[HSE06 on r2SCAN+rVV10 geometries] slab model of the tetragonal ZrO2 (110) surface (P42/nmc, free-standing, 6 cation layers), indexed on a 3.6 × 3.6 × 5.2 Å cell, at +3% biaxial strain, bare, held to its symmetry (remark: not checked against measurements; keeps its phase only while its symmetry is held; the k-mesh can miss a band edge): EA (bulk band edge, mean of both faces) = 2.95 eV
[HSE06 on r2SCAN+rVV10 geometries] slab model of the tetragonal HfO2 (001) surface (P42/nmc, free-standing, 8 cation layers), indexed on a 3.6 × 3.6 × 5.2 Å cell, with 2 H2O taken up on each face per 25 Å² cell (remark: not checked against measurements; it may have no barrier to the lower form; sensitive to the arrangement of H; only metastable; the k-mesh can miss a band edge): EA (bulk band edge, mean of both faces) = 1.21 eV